First-principles data

Compound  Space group  Case  Method  Remark  Result
Li2CuGe  F-43m  (110) surface, 4.2 Å film  PET-MAD-S 1.6 (machine-learned potential)  -  specific surface energy 0.79 J m-2
Be4Ag3LiP4  I4mm  -  DFT (PBE)  doubtful: the cell and its end members may not have kept one structure  excess enthalpy over a mechanical mixture of P4/nmm LiBeP and P4/nmm AgBeP -4.509 meV per atom
TaSiC2  P3m1  neutral Si vacancy (V_Si) (site 2 of 4), relative to the pure elements, supercell of 48 atoms  DFT (PBE)  doubtful: it includes the strain energy of another functional's geometry  E_form 6.54 eV
ZnCd2S2Se  I-4m2  (100) surface, 6.1-Å-thick slab  PET-OMat-S (machine-learned potential)  -  specific surface energy 0.35 J m-2
NbHfCN  R3m  neutral Hf vacancy (V_Hf), calculated in a cell of 28 atoms  DFT-LDA  -  density of electronic states g(E) within roughly 0.4 eV on either side of the Fermi level 0.260 states/eV per atom
GaZnScO4  R3m  neutral Ga vacancy (V_Ga), relative to the pure elements, supercell of 28 atoms  DFT (PBE)  doubtful: it includes the strain energy of another functional's geometry  E_form 7.92 eV
Li3PSeS3  Cm  -  hybrid DFT (HSE06)  doubtful: it includes the strain energy of another functional's geometry  excess enthalpy over a mechanical mixture of I-42m Li3PS4 and I-42m Li3PSe4 2.969 meV per atom
Al2InP3  Cm  In-site Sn (Sn_In) (site 2 of 2), 1 of 6 replaced  DFT (PBE)  doubtful: it includes the strain energy of another functional's geometry  substitutional energy 1.12 eV